With perturbation theory (r2SCAN), we obtain for AsInNaSb3 [Pnma] (temperature: 300, bands: hse06, carriers: electrons, doping: 19) an optical dielectric constant (AMSET input) of 12.4. With perturbation theory (r2SCAN), we obtain for TlAlO3 [Pnma] (temperature: 300, bands: hse06, carriers: electrons, doping: 19) an optical dielectric constant (AMSET input) of 5.3. Calculations on Pb3Cd2O8 [P63mc] (temperature: 900, bands: hse06, carriers: electrons, doping: 19) with perturbation theory (r2SCAN) yield an optical dielectric constant (AMSET input) of 5.6. With perturbation theory (r2SCAN), we obtain for AgCuO2 [I41/a] (temperature: 600, bands: hse06, carriers: holes, doping: 19) an optical dielectric constant (AMSET input) of 20.4. Calculations on cinnabar HgTe [P3121] (temperature: 300, bands: hse06, carriers: holes, doping: 19) with perturbation theory (r2SCAN) yield an optical dielectric constant (AMSET input) of 14.4. With perturbation theory (r2SCAN), we obtain for ordered W0.5Mo0.5O3 [R3] (temperature: 900, bands: hse06, carriers: electrons, doping: 19) an optical dielectric constant (AMSET input) of 5.3. Calculations on MgHgSi2As4 [I-4] with perturbation theory (r2SCAN) yield an optical dielectric constant (AMSET input) of 11.5. With perturbation theory (r2SCAN), we obtain for zinc monoarsenide (ZnAs) [Pbca] (temperature: 900, bands: hse06, carriers: holes, doping: 19) an optical dielectric constant (AMSET input) of 16.4. With perturbation theory (r2SCAN), we obtain for Br5Ca4Sb [P2/m] an optical dielectric constant (AMSET input) of 3.9. Calculations on PbSb2Te4 [R-3m] (temperature: 600, bands: hse06, carriers: holes, doping: 19) with perturbation theory (r2SCAN) yield an optical dielectric constant (AMSET input) of 31.4. With perturbation theory (r2SCAN), we obtain for Ag3P6Si3Sn2 [I-43m] (temperature: 900, bands: hse06, carriers: holes, doping: 19) an optical dielectric constant (AMSET input) of 20.5. Calculations on CuSe3TlZr [Cmcm] (temperature: 900, bands: hse06, carriers: holes, doping: 19) with perturbation theory (r2SCAN) yield an optical dielectric constant (AMSET input) of 11.5. With perturbation theory (r2SCAN+U), we obtain for AuCuO2 [P21/c] (temperature: 600, bands: hse06, carriers: electrons, doping: 19) an optical dielectric constant (AMSET input) of 11.2. With perturbation theory (r2SCAN), we obtain for AsCdSb3Zn [P41] (temperature: 600, bands: hse06, carriers: electrons, doping: 19) an optical dielectric constant (AMSET input) of 12.8. With perturbation theory (r2SCAN), we obtain for AgAlGeSe4 [I-4] (temperature: 600, bands: hse06, carriers: holes, doping: 19) an optical dielectric constant (AMSET input) of 7.0. With perturbation theory (r2SCAN), we obtain for Ag3Au3P12Sn10 [R3m] (temperature: 600, bands: hse06, carriers: holes, doping: 19) an optical dielectric constant (AMSET input) of 18.4.